Calculated properties

r²SCAN+rVV10 gives monoclinic NiTlS (P2₁/c) a spectral reflectance R(λ) at 450 nm of 43 %, a spectral reflectance R(λ) at 550 nm of 45 %, a spectral reflectance R(λ) at 633 nm of 44 % and a spectral reflectance R(λ) at 650 nm of 43 %.

DFT (r2SCAN) predicts that tetragonal RuCo₂Mn (P4/mmm) has a spectral reflectance R(λ) at 450 nm of 69 %, a spectral reflectance R(λ) at 550 nm of 70 %, a spectral reflectance R(λ) at 633 nm of 67 % and a spectral reflectance R(λ) at 650 nm of 66 %.

DFT (r2SCAN) predicts that monoclinic Sc₆PSe₃S₂ (C2/m) has a spectral reflectance R(λ) at 450 nm of 14 %, a spectral reflectance R(λ) at 550 nm of 29 %, a spectral reflectance R(λ) at 633 nm of 48 % and a spectral reflectance R(λ) at 650 nm of 51 %.

DFT (r2SCAN) predicts that tetragonal AuYBa (P4/nmm) has a spectral reflectance R(λ) at 450 nm of 48 %, a spectral reflectance R(λ) at 550 nm of 45 %, a spectral reflectance R(λ) at 633 nm of 50 % and a spectral reflectance R(λ) at 650 nm of 53 %.

DFT (r2SCAN) gives tetragonal Ag₅MgSb (P4/mmm) a spectral reflectance R(λ) at 450 nm of 67 %, a spectral reflectance R(λ) at 550 nm of 74 %, a spectral reflectance R(λ) at 633 nm of 79 % and a spectral reflectance R(λ) at 650 nm of 79 %.

DFT (r2SCAN) gives trigonal InMgSc (P3m1) a spectral reflectance R(λ) at 450 nm of 54 %, a spectral reflectance R(λ) at 550 nm of 56 %, a spectral reflectance R(λ) at 633 nm of 55 % and a spectral reflectance R(λ) at 650 nm of 55 %.

DFT (r2SCAN) gives monoclinic SnInPd₂Sr (P2₁/m) a spectral reflectance R(λ) at 450 nm of 46 %, a spectral reflectance R(λ) at 550 nm of 67 %, a spectral reflectance R(λ) at 633 nm of 69 % and a spectral reflectance R(λ) at 650 nm of 70 %.

DFT (r2SCAN) predicts that orthorhombic IrRuNb₁₄ (Cmmm) has a spectral reflectance R(λ) at 450 nm of 59 %, a spectral reflectance R(λ) at 550 nm of 64 %, a spectral reflectance R(λ) at 633 nm of 66 % and a spectral reflectance R(λ) at 650 nm of 66 %.

DFT (r2SCAN) predicts that rock-salt ThGe has a spectral reflectance R(λ) at 450 nm of 44 %, a spectral reflectance R(λ) at 550 nm of 41 %, a spectral reflectance R(λ) at 633 nm of 42 % and a spectral reflectance R(λ) at 650 nm of 43 %.

DFT (r2SCAN) predicts that tetragonal AlZn₄Zr₅ (P4/mmm) has a spectral reflectance R(λ) at 450 nm of 54 %, a spectral reflectance R(λ) at 550 nm of 57 %, a spectral reflectance R(λ) at 633 nm of 54 % and a spectral reflectance R(λ) at 650 nm of 54 %.

DFT (r2SCAN) gives Pd2RuTe2 (Ibam) a spectral reflectance R(λ) at 450 nm of 54 %, a spectral reflectance R(λ) at 550 nm of 55 %, a spectral reflectance R(λ) at 633 nm of 56 % and a spectral reflectance R(λ) at 650 nm of 55 %.

DFT (r2SCAN) gives cubic NiCa₃Ba (Pm-3m) a spectral reflectance R(λ) at 450 nm of 58 %, a spectral reflectance R(λ) at 550 nm of 46 %, a spectral reflectance R(λ) at 633 nm of 54 % and a spectral reflectance R(λ) at 650 nm of 55 %.

DFT (r2SCAN) gives cubic PtPdSr₂ (Fm-3m) a spectral reflectance R(λ) at 450 nm of 49 %, a spectral reflectance R(λ) at 550 nm of 57 %, a spectral reflectance R(λ) at 633 nm of 62 % and a spectral reflectance R(λ) at 650 nm of 62 %.

DFT (r2SCAN) gives monoclinic Pd₃CaP₂ (C2/m) a spectral reflectance R(λ) at 450 nm of 37 %, a spectral reflectance R(λ) at 550 nm of 45 %, a spectral reflectance R(λ) at 633 nm of 58 % and a spectral reflectance R(λ) at 650 nm of 59 %.

DFT (r2SCAN) predicts that ErPdSi (Pmmn) has a spectral reflectance R(λ) at 450 nm of 48 %, a spectral reflectance R(λ) at 550 nm of 47 %, a spectral reflectance R(λ) at 633 nm of 47 % and a spectral reflectance R(λ) at 650 nm of 48 %.

DFT (r2SCAN) predicts that L12 Rh₃Nb has a spectral reflectance R(λ) at 450 nm of 68 %, a spectral reflectance R(λ) at 550 nm of 62 %, a spectral reflectance R(λ) at 633 nm of 65 % and a spectral reflectance R(λ) at 650 nm of 66 %.